Simulation summary

formula  symmetry  functional  remark  result
Rb2V3O8  P4bm  r2SCAN+U  the magnetic order is undecided  magnetization M 0.08 μB/atom
HfTiMo4  F-43m  PBE  -  computed bandgap energy 0.00 eV